DFT results

Formula  System  Method  Remark  Quadrupole coupling C_Q of ²H [MHz]  Field-gradient asymmetry η
amorphous In-Zn oxide (In:Zn = 1:3)  H atom (neighbours In at 1.81 Å (which has 4 O), In at 2.09 Å (4 O); nearest O at 2.38 and 2.59 Å) at an O vacancy holding one H (charge +1; as H on metal; the missing O was bonded to 3 In and 1 Zn; nearest metals In at 2.0 Å, In at 2.3 Å, Zn at 2.6 Å, In at 2.7 Å and In at 3.6 Å)  HSE06 on r2SCAN geometries  such values missed their lab check, which had only other elements; a learned potential made the glass  0.044  0.57
gallium zinc oxide (amorphous, 1 Ga per 2 Zn)  H atom (neighbours Zn at 1.75 Å (which has 3 O), Zn at 1.79 Å (3 O), Zn at 1.90 Å (4 O); nearest O at 2.54 and 2.55 Å) at interstitial H (charge -1; as H on metal; nearest metals Zn at 1.7 Å, Zn at 1.8 Å, Zn at 1.9 Å, Zn at 2.6 Å and Zn at 3.3 Å)  HSE06 on r2SCAN geometries  such values missed their lab check, which had only other elements; a learned potential made the glass; usually not the lowest form at this charge  -0.042  0.52